an O vacancy with added H near the interface of monoclinic HfO2(001) on amorphous SiO2 (0.6 Å into the amorphous SiO2 from interface 1) was studied in HISS (remark: one site in one model; the passivant doesn't stay bonded at the defect; a nearby site is lower; a lower state of another sort isn't counted; includes a wider rearrangement of the stack; the same calculation in HSE06 missed its lab check), where its (+3/+1) charge transition level above the VBM of monoclinic HfO2 equals 3.52 eV.